DFT results

lanthanum iridium oxide LaIrO3 [Pnma, orthorhombic], conduction electrons; HSE06+SOC; Seebeck coefficient at 900 K (doping 1e+18 per cm³) -801 μV/K; Seebeck coefficient at 900 K (doping 1e+19 per cm³) -603 μV/K; Seebeck coefficient at 900 K (doping 1e+20 per cm³) -406 μV/K; Seebeck coefficient at 900 K (doping 1e+21 per cm³) -219 μV/K
ZnMoO4 (zinc molybdate) [P-1, triclinic], conduction electrons; r²SCAN+SOC (remark: The electrons are so heavy that they may hop rather than move in bands, which the calculation assumes); Seebeck coefficient at 900 K (doping 1e+18 per cm³) -764 μV/K; Seebeck coefficient at 900 K (doping 1e+19 per cm³) -565 μV/K; Seebeck coefficient at 900 K (doping 1e+20 per cm³) -367 μV/K; Seebeck coefficient at 900 K (doping 1e+21 per cm³) -168 μV/K
yttrium bismuth oxide YBiO3 [C2/m, monoclinic], mobile holes (h⁺); r²SCAN+SOC; Seebeck coefficient at 300 K (doping 1e+18 per cm³) 666 μV/K; Seebeck coefficient at 300 K (doping 1e+19 per cm³) 467 μV/K; Seebeck coefficient at 300 K (doping 1e+20 per cm³) 270 μV/K; Seebeck coefficient at 300 K (doping 1e+21 per cm³) 85 μV/K
LiYGa4 intermetallic [P-6m2, hexagonal], mobile holes (h⁺); r²SCAN+SOC (remark: The undoped crystal's own electrons and holes change the coefficient by 10 μV/K or more up to 10²⁰ per cm³ at 300 K, up to 10²⁰ at 600 K and up to 10²⁰ at 900 K, and the second set's often at heavier doping and lower temperature too. Those values, of which some even have their sign reversed, hang on the overlap, and on giving electrons and holes the same relaxation time. r2SCAN can close a real gap. HSE06 gives these bands no gap); Seebeck coefficient at 600 K (doping 1e+18 per cm³) -26 μV/K; Seebeck coefficient at 600 K (doping 1e+19 per cm³) -25 μV/K; Seebeck coefficient at 600 K (doping 1e+20 per cm³) -20 μV/K; Seebeck coefficient at 600 K (doping 1e+21 per cm³) 30 μV/K
strontium tantalum fluoride SrTaF7 [P2_1/m, monoclinic], conduction electrons; HSE06+SOC (remark: The electrons are so heavy that they may hop rather than move in bands, which the calculation assumes); Seebeck coefficient at 900 K (doping 1e+18 per cm³) -859 μV/K; Seebeck coefficient at 900 K (doping 1e+19 per cm³) -661 μV/K; Seebeck coefficient at 900 K (doping 1e+20 per cm³) -462 μV/K; Seebeck coefficient at 900 K (doping 1e+21 per cm³) -262 μV/K
B2 La1 Li1 O6 Rb2 [P2_1/c, monoclinic]; r²SCAN; mean phonon frequency (Rb) 83 cm-1; mean phonon frequency (Li) 473 cm-1; mean phonon frequency (La) 139 cm-1; mean phonon frequency (B) 895 cm-1; mean phonon frequency (O) 439 cm-1
Al1 N1 O1 Zn1 [Pmc2_1, orthorhombic], conduction electrons; HSE06+SOC; Seebeck coefficient at 600 K (doping 1e+18 per cm³) -429 μV/K; Seebeck coefficient at 600 K (doping 1e+19 per cm³) -237 μV/K; Seebeck coefficient at 600 K (doping 1e+20 per cm³) -84 μV/K
C6H5O3PSn [Cc]; r²SCAN and r²SCAN+rVV10; electronic permittivity 3.13; ionic permittivity 1.67; refractive index 1.77; birefringence 0.125; reflectance below the gap 0.077; electronic polarisability 18.2 Å³ per formula unit
MgCd3Se4 [P-43m]; r²SCAN+rVV10 and r²SCAN (remark: signs depend on the cell's orientation); piezoelectric strain coefficient (d14) 10.2 pC/N
Cd2 O1 Se1 [I-42d, tetragonal]; r²SCAN; vibrational free energy (50 K) 33 meV/atom; vibrational free energy (100 K) 28 meV/atom; vibrational free energy (200 K) 5 meV/atom; vibrational free energy (298 K) -27 meV/atom; vibrational free energy (600 K) -169 meV/atom; vibrational free energy (1000 K) -416 meV/atom
cadmium platinum fluoride CdPtF6 [R-3, rhombohedral]; r²SCAN; isochoric specific heat at 298 K 0.392 J/(g K)
beta-PrZnPO [R-3m], holes; r²SCAN+SOC; highest power factor over relaxation time (300 K) 9.7 ×10¹⁰ W/(m K² s); highest power factor over relaxation time (600 K) 21 ×10¹⁰ W/(m K² s); highest power factor over relaxation time (900 K) 30 ×10¹⁰ W/(m K² s)
As1 Ni2 O6 Zn1 [P1, triclinic]; r²SCAN+U and HSE06; largest shear thickness coupling k2 20.4 %; largest clamped film e31f 2.04 C/m²; largest harvesting figure 31.5 GPa
strontium cobalt oxide SrCo4O8 [C2/m, monoclinic], temp. 600 K; r²SCAN+U; median speed (heat carriers along the worst direction) 3.2 km/s; median lifetime (heat carriers along the worst direction) 12 ps
MgFe2O4 (magnesium ferrite) [Cmcm, orthorhombic]; r²SCAN+U; vibrational free energy (50 K) 66 meV/atom; vibrational free energy (100 K) 65 meV/atom; vibrational free energy (200 K) 58 meV/atom; vibrational free energy (298 K) 43 meV/atom; vibrational free energy (600 K) -38 meV/atom; vibrational free energy (1000 K) -200 meV/atom
barium platinum oxide Ba5Pt2O9 [P321, trigonal], temp. 600 K; r²SCAN; median free path (heat carriers) 12 nm; median speed (heat carriers) 2.0 km/s; median lifetime (heat carriers) 4.7 ps
infinite-layer SrCuO2; r²SCAN; vibrational free energy (50 K) 49 meV/atom; vibrational free energy (100 K) 47 meV/atom; vibrational free energy (200 K) 36 meV/atom; vibrational free energy (298 K) 16 meV/atom; vibrational free energy (600 K) -86 meV/atom; vibrational free energy (1000 K) -279 meV/atom
half-Heusler TiNiSn [F-43m]; r²SCAN; mean phonon frequency (Ti) 226 cm-1; mean phonon frequency (Ni) 213 cm-1; mean phonon frequency (Sn) 152 cm-1
AgSbTeO6 [P-31c]; r²SCAN; mean phonon frequency (Ag) 75 cm-1; mean phonon frequency (Sb) 230 cm-1; mean phonon frequency (Te) 248 cm-1; mean phonon frequency (O) 464 cm-1
Ba2 Cl2 Ni1 O10 Te4 [P-1, triclinic], temp. 300 K; r²SCAN+U; median speed (heat carriers along the best direction) 1.6 km/s; median lifetime (heat carriers along the best direction) 7.0 ps
Co2V2O7 (cobalt pyrovanadate) [P2_1/c, monoclinic]; r²SCAN+U and HSE06; strongest infrared line 789 cm-1; strongest infrared line's intensity 2048 km/mol; total infrared intensity 9321 km/mol; highest polar longitudinal frequency 986 cm-1
As1 Ba1 Cd1 F1 [P4/nmm, tetragonal]; r²SCAN; mean phonon frequency (Ba) 93 cm-1; mean phonon frequency (Cd) 95 cm-1; mean phonon frequency (As) 137 cm-1; mean phonon frequency (F) 217 cm-1
Ca1 H2 O12 P4 [P2_1/c, monoclinic]; r²SCAN; rms displacement along one axis at 0 K (Ca) 0.049 Å; rms displacement along one axis at 0 K (H) 0.127 Å; rms displacement along one axis at 0 K (P) 0.046 Å; rms displacement along one axis at 0 K (O) 0.065 Å
barium chromium sulfide BaCr2S4 [Pmmn, orthorhombic]; r²SCAN; net magnetic moment 0.0 μB/atom